{"formula": "ordered Zn₀.₆Hg₀.₄Se₀.₄Te₀.₆", "sg": "Imm2", "xc": "MACE-MPA-0 (machine-learned potential)", "volume [Å3/atom]": 29.9}
{"formula": "ScAuIn", "sg": "P6₃/mmc", "case": "(101̄0) surface, 16.5 Å film", "xc": "r2SCAN+D3(BJ)-ATM", "workfunction [eV]": 3.07}
{"formula": "CsRbLa2O4", "sg": "P-6m2", "case": "neutral Cs vacancy, 32-atom cell", "xc": "r²SCAN", "mean outward displacement of first-shell atoms from the defect site [Å]": 0.117, "maximum displacement of a host atom from its unrelaxed position [Å]": 0.118}
{"formula": "Lu4Se3S", "sg": "Pm-3m", "xc": "GGA-PBEsol", "ΔHf [eV atom⁻¹]": -1.69}
{"formula": "ordered Cs₀.₇₅Rb₀.₂₅Br", "sg": "Cmmm", "case": "Se(Br) (next to 5 Cs and 1 Rb), 1 in 16", "xc": "GGA-PBEsol", "total spin magnetic moment of the cell [Bohr magnetons]": 1}
{"formula": "CaSc₄Ga₅", "sg": "P4/mmm", "case": "(101) surface, 9.9 Å film", "xc": "GGA-PBEsol", "surface energy per unit area [J/m²]": 1.43}
{"formula": "LaScSe₂", "sg": "R3̄m", "xc": "GGA-PBEsol", "volume [Å3/atom]": 23.2}
{"formula": "ordered FrZn₀.₅Cd₀.₅As", "sg": "Amm2", "xc": "GGA-PBEsol", "volume [Å3/atom]": 33.0}
{"formula": "CaWO₄", "sg": "I4₁/amd", "case": "(100) surface, 3.7 Å film", "xc": "HISS", "VBM depth below vacuum [eV]": 9.22}
{"formula": "rhombohedral KNbO3", "sg": "R3m", "case": "Ag substituting for Nb, 1 in 7", "xc": "HSE", "remark": "doubtful: it includes the strain energy of another functional's geometry", "substitutional energy [eV]": 14.53}
{"formula": "pyrite PtN₂", "xc": "HSE", "computed max. energy gap near EF [eV]": 2.427, "computed E_LUMO − E_HOMO [eV]": 2.427}
{"formula": "AgLuTe2", "sg": "P-3m1", "xc": "HSE", "a-axis length [Å]": 4.312, "unit cell dimension c [Å]": 7.031, "mass density [g/cc]": 7.891, "mean nearest-neighbour (NN) spacing [Å]": 3.046, "mean interatomic distance between silver and its 6 nearest neighbouring atoms [Å]": 3.051, "measured": "AgLuTe2 (trigonal, CuScS2 type, P3m1): density 8.06 g/cm³ (X-ray)"}
{"formula": "wurtzite MgSe", "sg": "P6₃mc", "case": "Si(Se), 1 in 36", "xc": "r²SCAN", "a-axis length [Å]": 4.233, "unit cell dimension c [Å]": 6.808, "average bond length at the dopant site (4 nearest neighbors) [Å]": 2.674, "change in cell volume per atom [%]": 0.408}
{"formula": "Sr₃SeTe₂", "sg": "Immm", "case": "(001) surface, 6.9 Å film", "xc": "mBEEF", "VBM depth below vacuum [eV]": 4.32}
{"formula": "Sr₂RuRhSi₂", "sg": "P4̄m2", "xc": "SevenNet-0 (machine-learned potential)", "ΔHf [eV atom⁻¹]": -0.74}
{"formula": "NbAu2", "sg": "I4/mmm", "xc": "HSE", "remark": "doubtful", "near-Fermi-level density of states (DOS, window half-width ≈ 0.2 eV) [states/eV per atom]": 0.548, "average vF [10⁵ m/s]": 7.236}
{"formula": "Nb₆Co₂BiSb", "sg": "Pm", "xc": "r²SCAN", "volume [Å3/atom]": 18.2}
{"formula": "CsNbP₂O₈", "sg": "C2/m", "case": "Hᵢ⁰, 36-atom cell", "xc": "r²SCAN", "computed max. energy gap near EF [eV]": 3.078, "computed E_LUMO − E_HOMO [eV]": 0.059}
{"formula": "TaSi3C4", "sg": "P3m1", "case": "B substituting for Si (site 2 of 3), 1 in 12", "xc": "GGA-PBEsol", "a-axis length [Å]": 3.130, "unit cell dimension c [Å]": 10.43, "average bond length at the dopant site (4 nearest neighbors) [Å]": 1.747, "change in cell volume per atom [%]": -2.232}
{"formula": "Ni6AgIn4Bi", "sg": "Imm2", "case": "Co substituting for Ni (site 1 of 2), 1 in 18", "xc": "GGA-PBEsol", "near-Fermi-level density of states (DOS, window half-width ≈ 0.4 eV) [states/eV per atom]": 0.593}
{"formula": "NaSmSe₂", "sg": "R3̄m", "xc": "PBEsol+U+SOC", "magnetization M [μ_B/atom]": 1.24}
{"formula": "NaLi₂LaP₂", "sg": "P3̄m1", "xc": "GGA-PBEsol", "ΔHf [eV atom⁻¹]": -0.94}
{"formula": "Ca₃MgAg₂", "sg": "P4/mmm", "case": "(110) surface, 10.3 Å film", "xc": "GGA-PBEsol", "workfunction [eV]": 2.83}
{"formula": "SrRuAlO₆", "sg": "P312", "xc": "MACE-MPA-0 (machine-learned potential)", "GH [GPa]": 31.68, "Young's modulus (Voigt–Reuss–Hill average) [GPa]": 84.50, "single-crystal elastic constant C11 [GPa]": 163.0, "single-crystal elastic constant C12 [GPa]": 86.05, "single-crystal elastic constant C13 [GPa]": 48.41, "single-crystal elastic constant C33 [GPa]": 104.4}
{"formula": "Hf₄MoPd₃", "sg": "P4/mmm", "xc": "PET-OMAD-S (machine-learned potential)", "ΔHf [eV atom⁻¹]": -0.53}
{"formula": "DyTaO4", "sg": "P2/c", "case": "(010) surface, 10.9 Å film", "xc": "GGA-PBEsol", "remark": "not the ground state", "mean nearest-neighbour (NN) spacing [Å]": 1.956, "geometric slab thickness excluding atomic radii [Å]": 9.978, "smallest interatomic separation [Å]": 1.838}
{"formula": "Mn₂Ge", "sg": "P6̄2m", "case": "(101̄0) surface, 11.1 Å film", "xc": "GGA-PBEsol", "workfunction [eV]": 4.34}
{"formula": "InSbSe", "sg": "Cm", "xc": "rev-vdW-DF2", "volume [Å3/atom]": 33.7}
{"formula": "orthorhombic ZnSiN₂", "sg": "Pna2₁", "case": "As(Si), 1 in 8", "xc": "HSEsol", "computed max. energy gap near EF [eV]": 2.611, "computed E_LUMO − E_HOMO [eV]": 1.093, "total spin magnetic moment of the cell [Bohr magnetons]": 1, "largest single-site spin moment (m_max) [Bohr magnetons]": 0.230}
{"formula": "Pd₂AuAg₂In₂", "sg": "C2/m", "case": "(100) surface, 9.1 Å film", "xc": "HSE03", "remark": "doubtful: it includes the strain energy of another functional's geometry", "surface energy per unit area [J/m²]": 0.95}
{"formula": "Ti₂VPtN", "sg": "Cmmm", "xc": "PBEsol+DMFT", "computed band-gap energy [eV]": 0.00}
{"formula": "BaReF₆", "sg": "R3̄m", "case": "(112̄0) surface, 7.5 Å film", "xc": "r2SCAN+rVV10", "magnetization M [μ_B/atom]": 0.38}